PBEsol predicts that Cu2HgSiS4 (I-42m, no. 121) has an elastic constant C13 of 71.31 GPa, an elastic constant C33 of 105.3 GPa, an elastic constant C44 of 39.67 GPa, a polycrystalline Poisson's ratio ν (Hill average) of 0.340, a longitudinal wave speed c_L in a polycrystal of 4.843 km s⁻¹ and a transverse acoustic velocity v_T in polycrystalline form of 2.383 km s⁻¹. AM05 gives ordered Ba0.25Ca0.75Se (P4/mmm, no. 123) an elastic constant C13 of 16.09 GPa, an elastic constant C33 of 106.1 GPa, an elastic constant C44 of 21.60 GPa, a polycrystalline Poisson's ratio ν (Hill average) of 0.240, a longitudinal wave speed c_L in a polycrystal of 4.513 km s⁻¹ and a transverse acoustic velocity v_T in polycrystalline form of 2.639 km s⁻¹. HISS gives aluminum tetraoxycarbide (I-4, no. 82) an elastic constant C13 of 116.6 GPa, an elastic constant C33 of 194.2 GPa, an elastic constant C44 of 115.4 GPa, a polycrystalline Poisson's ratio ν (Hill average) of 0.280, a longitudinal wave speed c_L in a polycrystal of 8.995 km s⁻¹ and a transverse acoustic velocity v_T in polycrystalline form of 4.973 km s⁻¹. HSE06 predicts that Co2IrAl3 (P4/mmm, no. 123) has an elastic constant C13 of 121.6 GPa, an elastic constant C33 of 238.5 GPa, an elastic constant C44 of 145.2 GPa, a largest atomic spin magnetic moment of 0.840 μ_B, a polycrystalline Poisson's ratio ν (Hill average) of 0.229 and a longitudinal wave speed c_L in a polycrystal of 6.177 km s⁻¹.